Calculated properties

* SnCoF6 (space group R-3): r²SCAN ΔHf -2.6 eV/atom
* Co2Ge3 (space group C2/c): r²SCAN ΔHf 0.0 eV/atom
* AlBN2 (space group Pmc21): HSE ΔHf -1.1 eV/atom
* CuBaSiTe3 (space group Pc): HSE ΔHf -0.8 eV/atom
* SnGaCa (space group P63/mmc): rev-vdW-DF2 ΔHf -0.6 eV/atom
* NiZr3C (space group Cmcm): r²SCAN ΔHf -0.6 eV/atom
* Ir7Fe5 (space group Cmmm): r²SCAN ΔHf -0.1 eV/atom
* eta-carbide Ni2W4C: r²SCAN ΔHf -0.1 eV/atom
* K5Sb2P2 (space group C2/m): r²SCAN ΔHf -0.6 eV/atom
* AlHg2CuTe4 (space group I-42m): r2SCAN+rVV10 ΔHf -0.3 eV/atom
* HfMnSr2O6 (space group I4/m): r²SCAN ΔHf -3.1 eV/atom
* Pt2CuAl (space group P4/mmm): r²SCAN ΔHf -0.8 eV/atom
* HfTa3C4 (space group Pm-3m): r²SCAN ΔHf -0.8 eV/atom
* Ru2Y (space group P63/mmc): r²SCAN ΔHf -0.3 eV/atom
* V3O7(OH) (space group P21/m): r2SCAN+rVV10 ΔHf -2.3 eV/atom
* Cu2CdIn2Se5 (space group Cm): r²SCAN ΔHf -0.6 eV/atom
* C49 hafnium disilicide (space group Cmcm): GGA-PBEsol ΔHf -0.7 eV/atom
* InPdCa (space group Pnma): r²SCAN ΔHf -0.8 eV/atom
* AlAg3 (space group Fm-3m): r²SCAN ΔHf 0.0 eV/atom
* GaPSe2S2 (space group P222): HSEsol ΔHf -0.4 eV/atom
* In4NiSr (space group Cmcm): r²SCAN ΔHf -0.4 eV/atom
* Sc5CCl8 (space group C2/m): r²SCAN ΔHf -2.1 eV/atom
* Zn8Y2Ba2O13 (space group P1): r²SCAN ΔHf -2.2 eV/atom
* ZnCa3O4 (space group Cm): r²SCAN ΔHf -2.7 eV/atom